Computed values

compound; space group; system; theory; remark; result
Sc2Ni2Sn; P4/mbm; -; PBEsol; -; density of states N(E) averaged over approximately E_F ± 0.4 eV 0.663 states/eV per atom
NbMoSe3Te; P3m1; neutral missing Mo atom, 24-atom supercell; r2SCAN+rVV10; -; density of states N(E) averaged over approximately E_F ± 0.4 eV 0.762 states/eV per atom
MgGaN; P4/nmm; neutral Ga-on-Mg antisite, 24-atom supercell; PBEsol; doubtful; density of states N(E) averaged over approximately E_F ± 0.4 eV 0.113 states/eV per atom
ordered Mg0.5Hg0.5B2C2; P2/m; neutral missing B atom (site 2 of 2), 40-atom supercell; PBE; -; density of states N(E) averaged over approximately E_F ± 0.4 eV 0.246 states/eV per atom
Mn3Fe3SbP2; P-6; -; PBEsol; -; "density of states N(E) averaged over approximately E_F ± 0.4 eV 0.636 states/eV per atom; spin polarization near the Fermi level -45.15 %; largest atomic spin magnetic moment 2.745 Bohr magnetons"
AgAl; P-6m2; neutral interstitial Al, +0.8% biaxial strain in the (0001) plane, 36-atom supercell; PBEsol; -; density of states N(E) averaged over approximately E_F ± 0.4 eV 0.286 states/eV per atom
ZrV2; I41/amd; Ta substituting for Zr, under +2.4% of biaxial strain in the (001) plane, 12.5% Ta; WC; -; density of states N(E) averaged over approximately E_F ± 0.4 eV 1.719 states/eV per atom
1T-NbSe2; -; -; PBE+D3(BJ); -; density of states N(E) averaged over approximately E_F ± 0.4 eV 0.517 states/eV per atom
Li2MgTl; Fm-3m; -; LDA; doubtful; density of states N(E) averaged over approximately E_F ± 0.4 eV 0.293 states/eV per atom
Pd; Fm-3m; Ag substitutional, sublattice concentration 1/27; WC; doubtful; density of states N(E) averaged over approximately E_F ± 0.4 eV 1.569 states/eV per atom
Zn4ZrP2As2; P4/mmm; -; revPBE; -; density of states N(E) averaged over approximately E_F ± 0.4 eV 0.170 states/eV per atom
InGa2P2Sb; P3m1; -; r2SCAN; -; density of states N(E) averaged over approximately E_F ± 0.4 eV 0.110 states/eV per atom
GeSSe; P-3m1; neutral missing S atom, 54-atom supercell; PBE+D3(BJ); -; density of states N(E) averaged over approximately E_F ± 0.4 eV 0.271 states/eV per atom
SnSi2; P3m1; -; r2SCAN; -; density of states N(E) averaged over approximately E_F ± 0.4 eV 0.072 states/eV per atom
WTiO4; Pnc2; neutral missing O atom (next to 1 Ti and 2 W), 24-atom supercell; PBEsol; -; density of states N(E) averaged over approximately E_F ± 0.4 eV 0.508 states/eV per atom
InGaTe2; R-3m; -; r2SCAN; -; density of states N(E) averaged over approximately E_F ± 0.4 eV 0.400 states/eV per atom
ordered TiAl0.5Ga0.5O3; R3; -; LAK; -; "density of states N(E) averaged over approximately E_F ± 0.4 eV 0.482 states/eV per atom; spin polarization near the Fermi level 99.95 %; largest atomic spin magnetic moment 0.926 Bohr magnetons"
TiNbSi4; Pmma; -; r2SCAN; -; density of states N(E) averaged over approximately E_F ± 0.4 eV 0.319 states/eV per atom
SrZn2Sb2; P-3m1; -; PBEsol; -; density of states N(E) averaged over approximately E_F ± 0.4 eV 0.062 states/eV per atom
LiYHfZr; P3m1; neutral interstitial Li, 36-atom supercell; PBEsol; doubtful: the cells may differ in a second way, such as a distortion that only some of them made, so their differences needn't come from the stated change; density of states N(E) averaged over approximately E_F ± 0.4 eV 1.046 states/eV per atom
Fe7Co4Ni3; P4/mmm; -; PBEsol; -; "density of states N(E) averaged over approximately E_F ± 0.4 eV 1.055 states/eV per atom; spin polarization near the Fermi level -68.14 %; largest atomic spin magnetic moment 2.720 Bohr magnetons"
Pt4SSe7; Pm; As substituting for Se (site 5 of 5), 7.14% As; rev-vdW-DF2; -; density of states N(E) averaged over approximately E_F ± 0.4 eV 0.249 states/eV per atom
Li2CdPb; Fm-3m; -; r2SCAN; doubtful; density of states N(E) averaged over approximately E_F ± 0.4 eV 0.271 states/eV per atom
Zr4CN3; C2/m; -; LDA; doubtful: the average over energy may be far from the value at the Fermi level itself, and can even change the other way; density of states N(E) averaged over approximately E_F ± 0.4 eV 0.274 states/eV per atom
rock-salt NbC; Fm-3m; Cl substituting for C, 25% Cl; LAK; -; density of states N(E) averaged over approximately E_F ± 0.4 eV 0.312 states/eV per atom
PdAu; R-3m; biaxial ε_∥ = +0.8% in (0001) ∥ {111}_cubic; r2SCAN; -; density of states N(E) averaged over approximately E_F ± 0.4 eV 0.586 states/eV per atom
Si5C; C2/m; neutral missing Si atom (site 4 of 5), 24-atom supercell; PBE; -; density of states N(E) averaged over approximately E_F ± 0.4 eV 0.197 states/eV per atom
ordered Hf0.8Zr0.2N; I4/mmm; -; PBEsol; -; density of states N(E) averaged over approximately E_F ± 0.4 eV 0.299 states/eV per atom
Zr6PtGa2; P-62m; -; PBE; -; density of states N(E) averaged over approximately E_F ± 0.4 eV 1.024 states/eV per atom
Ta2Si3C5; P3m1; B substitutional on C (site 5 of 5), doped with 5% boron; LAK; -; density of states N(E) averaged over approximately E_F ± 0.4 eV 0.144 states/eV per atom
L21 Ni2MnSi; -; neutral Si-on-Ni antisite, 32-atom supercell; PBEsol; -; "density of states N(E) averaged over approximately E_F ± 0.4 eV 0.652 states/eV per atom; spin polarization near the Fermi level -24.14 %; total magnetic moment per cell 27.74 Bohr magnetons; largest atomic spin magnetic moment 3.154 Bohr magnetons"
TiWSi4; F222; neutral missing W atom, 36-atom supercell; PBE; -; density of states N(E) averaged over approximately E_F ± 0.4 eV 0.352 states/eV per atom